Calculated properties

Task: estimate the PET-MAD-S 1.6 (machine-learned potential) result for LaZnGa3 (space group I-4m2) (+1.8% shear strain between [100] and [001]).
Answer: energy relative to the unstrained cell 0.919 meV/atom and shear stress 0.779 GPa

Task: estimate the MACE-MPA-0 (machine-learned potential) result for Ru3CoAl4 (space group I4/mmm) (+0.5% biaxial strain in the (110) plane).
Answer: energy relative to the unstrained cell 0.783 meV/atom and mean in-plane stress, positive in tension 1.921 GPa

Task: estimate the r2SCAN meta-GGA result for Fe4ZnGa3 (space group R-3m) (-2.4% uniaxial strain along [1-100], other dimensions held) (remark: doubtful).
Answer: energy relative to the unstrained cell 5.225 meV/atom and uniaxial stress, positive in tension -5.333 GPa

Q: What does DFT (PBEsol) give for SrCuO6I (space group P-31c) (-3% biaxial strain in the (0001) plane, other dimensions held)?
A: The energy relative to the unstrained cell is 23.51 meV/atom and the mean in-plane stress, positive in tension is -9.449 GPa.